DFT results

With r²SCAN+rVV10, we obtain for Na4TlBr5 (#71) an electron DOS effective mass of 1.9 mₑ, an effective conduction band density of states (300 K) of 6.4e+19 per cm³, an energy separation to the next conduction band of 0.76 eV, a mh of 0.66 mₑ, a hole DOS mass mdh of 4.1 mₑ and a valence band effective density of states Nv at 300 K of 2.1e+20 per cm³.

Calculations on C2H16B9N (#4) with r²SCAN+rVV10 yield an electron DOS effective mass of 2.2 mₑ, an effective conduction band density of states (300 K) of 8.1e+19 per cm³, an energy separation to the next conduction band of 0.17 eV, a mh of 4.6 mₑ, a hole DOS mass mdh of 5.6 mₑ and a valence band effective density of states Nv at 300 K of 3.3e+20 per cm³.

Calculations on SrHClF2 (#11) with r²SCAN yield an electron DOS effective mass of 0.48 mₑ, an effective conduction band density of states (300 K) of 8.4e+18 per cm³, an energy separation to the next conduction band of 0.55 eV, a mh of 2.0 mₑ, a hole DOS mass mdh of 7.7 mₑ and a valence band effective density of states Nv at 300 K of 5.3e+20 per cm³.

With r²SCAN+rVV10, we obtain for Cs5Nb2S4Cl9 (#71) an electron DOS effective mass of 9.4 mₑ, an effective conduction band density of states (300 K) of 7.3e+20 per cm³, an energy separation to the next conduction band of 0.29 eV, a mh of 2.8 mₑ, a hole DOS mass mdh of 7.2 mₑ and a valence band effective density of states Nv at 300 K of 4.8e+20 per cm³.

With r²SCAN, we obtain for Bi4MgO8 (#2) an electron DOS effective mass of 1.6 mₑ, an effective conduction band density of states (300 K) of 5.2e+19 per cm³, an energy separation to the next conduction band of 1.71 eV, a mh of 1.8 mₑ, a hole DOS mass mdh of 2.7 mₑ and a valence band effective density of states Nv at 300 K of 1.1e+20 per cm³.

Calculations on K2RaF4 (#141) with r²SCAN yield an electron DOS effective mass of 0.52 mₑ, an effective conduction band density of states (300 K) of 9.5e+18 per cm³, an energy separation to the next conduction band of 1.87 eV, a mh of 2.4 mₑ, a hole DOS mass mdh of 12 mₑ and a valence band effective density of states Nv at 300 K of 9.9e+20 per cm³.

With r²SCAN+rVV10, we obtain for Ba3Sn2As4 (P21/c) an electron DOS effective mass of 1.4 mₑ, an effective conduction band density of states (300 K) of 4.1e+19 per cm³, an energy separation to the next conduction band of 0.00 eV, a mh of 1.3 mₑ, a hole DOS mass mdh of 1.5 mₑ and a valence band effective density of states Nv at 300 K of 4.8e+19 per cm³.

Calculations on Cs2CaMgBi2 (#115) with r²SCAN+rVV10 yield an electron DOS effective mass of 0.15 mₑ, an effective conduction band density of states (300 K) of 1.5e+18 per cm³, an energy separation to the next conduction band of 0.72 eV, a mh of 1.2 mₑ, a hole DOS mass mdh of 2.4 mₑ and a valence band effective density of states Nv at 300 K of 9.4e+19 per cm³.

With r²SCAN+rVV10, we obtain for CmBr2Cl (#6) an electron DOS effective mass of 17 mₑ, an effective conduction band density of states (300 K) of 1.8e+21 per cm³, a ΔE to next CB (same spin) of 0.00 eV, a mh of 2.9 mₑ, a hole DOS mass mdh of 4.0 mₑ and a valence band effective density of states Nv at 300 K of 2e+20 per cm³.

Calculations on InGa2Br8 (#12) with r²SCAN+rVV10 yield an electron DOS effective mass of 3.7 mₑ, an effective conduction band density of states (300 K) of 1.8e+20 per cm³, a ΔE to next CB (same spin) of 1.32 eV, a mh of 6.8 mₑ, a hole DOS mass mdh of 9.8 mₑ and a valence band effective density of states Nv at 300 K of 7.7e+20 per cm³.

Calculations on Y3MnO6 (#36) with r²SCAN+U yield an electron DOS effective mass of 18 mₑ, an effective conduction band density of states (300 K) of 2e+21 per cm³, a ΔE to next CB (same spin) of 1.82 eV, a mh of 7.5 mₑ, a hole DOS mass mdh of 6.4 mₑ and a valence band effective density of states Nv at 300 K of 4e+20 per cm³.

With r²SCAN, we obtain for LiAcO(TeO3) (P21/m) an electron DOS effective mass of 9.0 mₑ, an effective conduction band density of states (300 K) of 6.8e+20 per cm³, an energy separation to the next conduction band of 0.30 eV, a mh of 1.6 mₑ, a hole DOS mass mdh of 7.4 mₑ and a valence band effective density of states Nv at 300 K of 5e+20 per cm³.

With r²SCAN+U, we obtain for Mn3Sb(PO4)4 (#6) an electron DOS effective mass of 1.6 mₑ, an effective conduction band density of states (300 K) of 4.9e+19 per cm³, a ΔE to next CB (same spin) of 0.06 eV, a mh of 21 mₑ, a hole DOS mass mdh of 12 mₑ and a valence band effective density of states Nv at 300 K of 1.1e+21 per cm³.

Calculations on Ca2Sb2O2Se3 (#12) with r²SCAN yield an electron DOS effective mass of 0.76 mₑ, an effective conduction band density of states (300 K) of 1.7e+19 per cm³, an energy separation to the next conduction band of 1.32 eV, a mh of 0.27 mₑ, a hole DOS mass mdh of 0.40 mₑ and a valence band effective density of states Nv at 300 K of 6.3e+18 per cm³.

With r²SCAN+rVV10, we obtain for RbKNa2I4 (#10) an electron DOS effective mass of 0.31 mₑ, an effective conduction band density of states (300 K) of 4.4e+18 per cm³, an energy separation to the next conduction band of 0.86 eV, a mh of 2.5 mₑ, a hole DOS mass mdh of 4.5 mₑ and a valence band effective density of states Nv at 300 K of 2.4e+20 per cm³.

With r²SCAN, we obtain for Na3Pb2US6 (#12) an electron DOS effective mass of 19 mₑ, an effective conduction band density of states (300 K) of 2.1e+21 per cm³, a ΔE to next CB (same spin) of 0.00 eV, a mh of 29 mₑ, a hole DOS mass mdh of 23 mₑ and a valence band effective density of states Nv at 300 K of 2.7e+21 per cm³.

Calculations on Ca2MgMoO6 (#14) with r²SCAN yield an electron DOS effective mass of 2.1 mₑ, an effective conduction band density of states (300 K) of 7.4e+19 per cm³, an energy separation to the next conduction band of 0.00 eV, a mh of 11 mₑ, a hole DOS mass mdh of 16 mₑ and a valence band effective density of states Nv at 300 K of 1.5e+21 per cm³.

With r²SCAN, we obtain for Sr2CdIrO6 (C2/m) an electron DOS effective mass of 3.5 mₑ, an effective conduction band density of states (300 K) of 1.7e+20 per cm³, a ΔE to next CB (same spin) of 0.06 eV, a mh of 2.2 mₑ, a hole DOS mass mdh of 2.0 mₑ and a valence band effective density of states Nv at 300 K of 7.3e+19 per cm³.

With r²SCAN, we obtain for BaSeO3 (#161) an electron DOS effective mass of 1.6 mₑ, an effective conduction band density of states (300 K) of 4.9e+19 per cm³, an energy separation to the next conduction band of 0.00 eV, a mh of 1.2 mₑ, a hole DOS mass mdh of 1.1 mₑ and a valence band effective density of states Nv at 300 K of 2.9e+19 per cm³.

With r²SCAN+rVV10, we obtain for Na2ZnPo2 (#72) an electron DOS effective mass of 0.13 mₑ, an effective conduction band density of states (300 K) of 1.2e+18 per cm³, an energy separation to the next conduction band of 0.88 eV, a mh of 0.85 mₑ, a hole DOS mass mdh of 1.7 mₑ and a valence band effective density of states Nv at 300 K of 5.5e+19 per cm³.

Calculations on KPb (I41/acd) with r²SCAN yield an electron DOS effective mass of 0.83 mₑ, an effective conduction band density of states (300 K) of 1.9e+19 per cm³, an energy separation to the next conduction band of 0.00 eV, a mh of 0.44 mₑ, a hole DOS mass mdh of 0.37 mₑ and a valence band effective density of states Nv at 300 K of 5.6e+18 per cm³.

Calculations on KBiSn2F8 (#10) with r²SCAN+rVV10 yield an electron DOS effective mass of 2.1 mₑ, an effective conduction band density of states (300 K) of 7.8e+19 per cm³, an energy separation to the next conduction band of 0.17 eV, a mh of 1.6 mₑ, a hole DOS mass mdh of 3.7 mₑ and a valence band effective density of states Nv at 300 K of 1.8e+20 per cm³.

Calculations on Ca5Co2N6 (#15) with r²SCAN yield an electron DOS effective mass of 7.3 mₑ, an effective conduction band density of states (300 K) of 5e+20 per cm³, a ΔE to next CB (same spin) of 0.00 eV, a mh of 3.0 mₑ, a hole DOS mass mdh of 3.1 mₑ and a valence band effective density of states Nv at 300 K of 1.4e+20 per cm³.

With r²SCAN+rVV10, we obtain for C6H8AgIN2 (#2) an electron DOS effective mass of 3.7 mₑ, an effective conduction band density of states (300 K) of 1.8e+20 per cm³, an energy separation to the next conduction band of 0.00 eV, a mh of 1.6 mₑ, a hole DOS mass mdh of 4.6 mₑ and a valence band effective density of states Nv at 300 K of 2.5e+20 per cm³.